DFT results

crystal  symmetry  system  measured  theory  remark  result
MgHgSi2P4  I-4  -  -  a fit to the RPA's screening (on r2SCAN's bands)  -  inverse range of the dielectric screening 1.23 Å⁻¹
rhombohedral perovskite BiAlO3  -  -  -  hybrid DFT (HSE06)  -  formation energy per atom -2.1 eV/atom
BaAg2GeS4  I222, #23  -  -  DFT (r2SCAN)  -  formation energy per atom -0.9 eV/atom
MgInI3  R-3, #148  -  -  HSE06+D3  -  formation energy per atom -0.8 eV/atom
4H polytype of InAs  -  -  InAs (F-43m): band gap = 0.35 eV (298 K); InAs (sphalerite, F-43m): band gap = 0.36 eV (at Γ)  hybrid DFT (HSE06)  -  computed E_g (direct) 0.45 eV; computed E_g^SOC 0.32 eV
La2Zn2O2Te2Se  I-4m2, #119  -  -  DFT (r2SCAN)  -  volume per atom 24 Å3/atom
InGaN2  P3m1  -  -  DFT (r2SCAN)  -  formation energy per atom -0.3 eV/atom
Rh2SnAs  P2_1, #4  -  -  r2SCAN+rVV10  -  formation energy per atom -0.4 eV/atom
ScAlTe  P4/nmm, #129  -  -  r2SCAN+rVV10  -  D_calc 4.90 g/cm³; cohesive energy 4.21 eV/atom; density of states at the Fermi level 0.825 per eV per atom
La2ThO3Te2  P4/nmm, #129  -  -  DFT (r2SCAN)  -  volume per atom 22 Å3/atom
AsS3  P321, #150  -  -  r2SCAN+rVV10  -  net spin moment 0.0 μB per atom
ScHgB  R-3m, #166  (0001) face  -  DFT (r2SCAN)  -  E_surf 0.7 J m⁻²
RbAlTh2Ti2O10  P2_1/c, #14  -  -  DFT-PBEsol  -  D_calc 6.53 g/cm³; decomposition energy (negative if stable) 67 meV per atom
NiBe3  Pmma, #51  -  -  DFT (r2SCAN)  -  formation energy per atom -0.3 eV/atom
SnSi9  I-4m2  -  -  r2SCAN+rVV10  -  volume per atom 21 Å3/atom
CsGeOF  Pna2_1, #33  (120) face  -  DFT (r2SCAN)  -  E_surf 0.2 J m⁻²
CaYGa2As3  P3m1, #156  (11-20) face  -  DFT (r2SCAN)  on (11−20), N next to Ca and Y, H to As and Ca  r2SCAN activation energy for dissociation of adsorbed NH3 0.73 eV; r²SCAN transition state energy for dissociative chemisorption of NH3 -0.45 eV
Sr3Ta2O8  Pc, #7  -  -  hybrid DFT (HSE06)  -  computed E_g (direct) 5.80 eV; D_calc 6.22 g/cm³
InGaAl2P4  Pmn2_1, #31  -  -  hybrid DFT (HSE06)  -  computed E_g (direct) 2.45 eV; computed E_g^SOC 2.18 eV
Ti3Cu4Sn4  I-42m, #121  -  -  DFT (r2SCAN)  -  computed electronic band gap 0.1 eV
LiBSe2  I-42d  -  -  r2SCAN+rVV10  -  net spin moment 0.0 μB per atom
BiCuS  P1  neutral Cu vacancy  -  DFT (r2SCAN)  -  total magnetic moment change ΔM upon vacancy formation 0.00 μB
Zr4Pt7Zn5  P-43m  -  -  r2SCAN+rVV10  -  volume per atom 16 Å3/atom
Hf6Al3Ge7Te2  I-4m2, #119  -  -  r2SCAN+rVV10  -  D_calc 9.44 g/cm³; cohesive energy 5.31 eV/atom; density of states at the Fermi level 0.289 per eV per atom